Calculations on interstitial H next to interstitial O in β-Si3N4 [P63/m] (charge +1, C1 symmetry) with HSE06 at r2SCAN's lattice yield a distance H···N (to the nearest acceptor that the defect's H faces) of 2.023 Å and a bond length O-H (at the defect) of 0.976 Å.

With DFT (r2SCAN), we obtain for a H interstitial next to a Si vacancy (H_i–V_Si) in Si2N2O [Cmc21] (charge -3, C1 symmetry, atom: the defect's H, with 1 O as neighbours) a distance H···N (to the nearest acceptor that the O-H faces) of 1.92 Å, a distance O···N (to the nearest acceptor that the O-H faces) of 2.85 Å and an angle O-H···N (to the nearest acceptor that the O-H faces) of 154 degrees.